{"compound": "tetragonal MgHg2ZnTe4 (magnesium mercury zinc telluride)", "space_group": "P-4m2", "system": "uniaxial strain ε = -1% along [001]", "method": "r²SCAN", "cell volume per atom [Å3/atom]": 33.1}
{"compound": "orthorhombic RuNb3CrN5 (ruthenium niobium chromium nitride)", "space_group": "Imm2", "method": "SevenNet-l3i5 (machine-learned potential)", "cell volume per atom [Å3/atom]": 10.8}
{"compound": "Cd8S3Se4Te", "space_group": "P4/mmm", "method": "DFT-LDA", "cell volume per atom [Å3/atom]": 21.2}
{"compound": "Al2PAs", "space_group": "Pmn21", "method": "MACE-MPA-0 (machine-learned potential)", "cell volume per atom [Å3/atom]": 22.1}
{"compound": "monoclinic ZnBi2O4 (zinc bismuth oxide)", "space_group": "C2/m", "method": "HSE", "cell volume per atom [Å3/atom]": 16.2}
{"compound": "rhombohedral Ni2CuSn4 intermetallic", "space_group": "R-3m", "system": "biaxially strained by -1% in the (0001) plane", "method": "PET-OMAD-S (machine-learned potential)", "cell volume per atom [Å3/atom]": 18.2}
{"compound": "monoclinic C6H21AlN3P", "space_group": "Cc", "method": "rVV10", "cell volume per atom [Å3/atom]": 9.0}
{"compound": "tetragonal Ag6CdGa intermetallic", "space_group": "P4/mmm", "method": "DFT-LDA", "cell volume per atom [Å3/atom]": 16.3}
{"compound": "cubic BaSrAgP (barium strontium silver phosphide)", "space_group": "F-43m", "method": "DFT-LDA", "cell volume per atom [Å3/atom]": 26.8}
{"compound": "La4OsRhFe2Si8", "space_group": "Cm", "method": "GGA-PBEsol", "cell volume per atom [Å3/atom]": 18.1}
{"compound": "C10H16N2Se2", "space_group": "P-1", "system": "at 1 GPa", "method": "HSE06+D3", "cell volume per atom [Å3/atom]": 9.7}
{"compound": "monoclinic MnPt2 intermetallic", "space_group": "C2/m", "method": "r²SCAN", "cell volume per atom [Å3/atom]": 15.0}
{"compound": "V7Cu", "space_group": "I4/mmm", "method": "r²SCAN", "cell volume per atom [Å3/atom]": 13.1}
{"compound": "beta-oxygen (O)", "system": "at p = 1.5 GPa", "method": "HSE06+D3", "remark": "doubtful: the pseudopotential, basis or grid may have caused an error", "cell volume per atom [Å3/atom]": 15.8}
{"compound": "tetragonal Sr2ZnF6 (strontium zinc fluoride)", "space_group": "I4/mmm", "method": "GGA-PBEsol", "cell volume per atom [Å3/atom]": 13.6}
{"compound": "monoclinic CoAgNi4Al8 intermetallic", "space_group": "P2/m", "method": "r²SCAN", "cell volume per atom [Å3/atom]": 13.5}
{"compound": "rhombohedral SbB4P5", "space_group": "R3m", "method": "PET-MAD-S 1.6 (machine-learned potential)", "cell volume per atom [Å3/atom]": 14.3}
{"compound": "tetragonal TaW6Co intermetallic", "space_group": "P4/mmm", "method": "HSE", "cell volume per atom [Å3/atom]": 15.7}
{"compound": "tetragonal MgCu2SnS4 (magnesium copper tin sulfide)", "space_group": "P-42m", "method": "SOGGA", "cell volume per atom [Å3/atom]": 20.0}
{"compound": "tetragonal ZrCd2Sb (zirconium cadmium antimonide)", "space_group": "I-4m2", "method": "r²SCAN", "cell volume per atom [Å3/atom]": 22.0}
{"compound": "cubic Laves phase CaNi2", "method": "HSEsol", "cell volume per atom [Å3/atom]": 14.6}
{"compound": "MgHgTe2", "space_group": "Aem2", "method": "SevenNet-0 (machine-learned potential)", "cell volume per atom [Å3/atom]": 35.7}
{"compound": "trigonal Ta3Zr2CN4", "space_group": "P3m1", "method": "r²SCAN", "cell volume per atom [Å3/atom]": 11.5}
{"compound": "ZrMn4In", "space_group": "F-43m", "system": "spins up-up-down-down", "method": "r²SCAN", "remark": "doubtful", "cell volume per atom [Å3/atom]": 16.2}